Simulation summary

When the neutral C_i defect in Ta7WC4 (Pm) (24-atom cell, from the pure elements) is calculated with PBEsol, the defect formation energy is -0.28 eV.

We ran HISS+SOC on the (100) face of Ti2Pt2Pd (P4/mbm) (7.3 Å film) and found that its calculated band gap is 0.00 eV.

We ran r2SCAN on the (110) surface of Hf5MoRu4 (P4/mmm) (4.5 Å film) and found that its calculated band gap is 0.00 eV.

When the (001) face of cobalt monogermanide (CoGe) (Pnma) (9.1 Å film) is calculated with r2SCAN, the work function is 4.62 eV.

We ran r2SCAN on strontium zincate (SrZnO2) (R-3m) and found that its lattice constant a is 3.818 Å and its lattice constant c is 17.96 Å.

When the Nb_Zr defect in Zr2Ag3 (I4/mmm) (1 in 10) is calculated with r2SCAN, the substitution energy is 0.86 eV.

When B2 YAl is calculated with SCAN (remark: doubtful), the density of states within about 0.4 eV of the Fermi level is 0.366 states/eV per atom.

When Ag substituting for Cu (site 2 of 5) in Y2Cu7Al (P-4m2) (1 in 28) is calculated with MACE-MPA-0 (machine-learned potential), the substitution energy is 0.13 eV.

We ran PBEsol on Mg2Ir5B2As (P4/mbm) and found that its density of states within about 0.4 eV of the Fermi level is 0.269 states/eV per atom.

When the (110) face of Ca3CuN2O (P4/mmm) (4.9 Å film) is calculated with HISS, the calculated band gap is 0.00 eV.

When the (100) surface of Cd2Zn3S2Se3 (Imm2) (6.0 Å film) is calculated with PBEsol, the electron affinity is 3.95 eV.

When the (010) surface of Sc2NiAs (Amm2) (3.7 Å film) is calculated with r2SCAN, the density of states within about 0.2 eV of the Fermi level is 1.081 states/eV per atom.

We ran LDA on a (11-20) film of GaAl3P3As (about 10 Å thick (on the ordered crystal's own axes)) and found that its ionization potential is 5.72 eV.

When a neutral Ge-on-Ru antisite in Ru4Zn2GaGe (P4/mmm) (32-atom cell) is calculated with r2SCAN, the density of states within about 0.4 eV of the Fermi level is 0.800 states/eV per atom.

When the (100) face of SrRuP (P4/nmm) (8.0 Å film) is calculated with HSE06, the work function is 3.45 eV.

When the (100) face of CrIr (Pmma) (12.5 Å film) is calculated with vdW-DF-cx (remark: doubtful: it includes the strain energy of another functional's geometry), the surface energy is 3.17 J/m².

When HfTaNb (I4mm) is calculated with HSE06 (remark: doubtful: it includes the strain energy of another functional's geometry), the energy of formation is 0.09 eV per atom.

When the neutral V_Fe defect in cadmium iron oxide (CdFe2O4) (I4_1/amd) (28-atom cell) is calculated with PBEsol (remark: doubtful: the moment doesn't fit the electron count, so bands are partly filled on this k-mesh), the net spin moment of the cell is 2.295 μB and the largest spin moment on one atom is 3.593 μB.

When YZnGa2 (P4/mmm) is calculated with PBEsol, the density of states within about 0.4 eV of the Fermi level is 0.341 states/eV per atom.

We ran rMS-RPBEl on CaMg2CdTe4 (I4/mmm) and found that its mean electron mass is 0.22 electron masses.

When a (100) film of Ti2Pt (about 8 Å thick, with Cu for the outermost Pt) is calculated with r2SCAN, the density of states within about 0.2 eV of the Fermi level is 1.168 states/eV per atom.

When K2HSBr (P2_1/m) is calculated with HSE06, the shortest distance between two atoms is 1.344 Å.

We ran PBEsol on the neutral Mn_Co defect in MnFe4CoNi2 (P2/m) (32-atom cell) (remark: doubtful) and found that its density of states within about 0.4 eV of the Fermi level is 1.135 states/eV per atom, its spin polarisation near the Fermi level is -0.78 %, its net spin moment of the cell is 29.14 μB and its largest spin moment on one atom is 2.477 μB.

We ran r2SCAN on the Hf_Ti defect (next to 6 Ga and 6 Ti) in Ti2Ga (Cmcm) (4.17% Hf) and found that its density of states within about 0.4 eV of the Fermi level is 0.928 states/eV per atom.

When Pd2CuAl3 (P-3m1) is calculated with PET-OMat-S (machine-learned potential), the bulk modulus is 138 GPa.

We ran HSE06 on a (001) film of AuAgIn (about 9 Å thick) and found that its work function is 4.46 eV.

We ran r2SCAN on the (100) surface of Ag4Cu3 (C2/m) (9.4 Å film) and found that its density of states within about 0.2 eV of the Fermi level is 0.293 states/eV per atom.

We ran HSE06 on Sc substituting for Ca (9-fold site) in Ca3Mg2Cu2As4 (P-3m1) (1 in 9) (remark: doubtful: it includes the strain energy of another functional's geometry) and found that its substitution energy is 1.19 eV.

When the (100) face of V5Ga3 (I-4m2) (3.6 Å film) is calculated with r²SCAN+SOC (remark: doubtful: it includes the strain energy of another functional's geometry), the surface energy is 2.27 J/m².

We ran HSE06 on the (001) face of Fe2GeO5 (Cmcm) (14.2 Å film) and found that its largest spin moment on one atom is 4.118 μB.

When RbK2Cl3 (Immm) is calculated with PBE0@PBE, the calculated band gap is 7.14 eV.

When Y2PdGa2 (C2/m) is calculated with PET-OMat-S (machine-learned potential), the energy of formation is -0.79 eV per atom.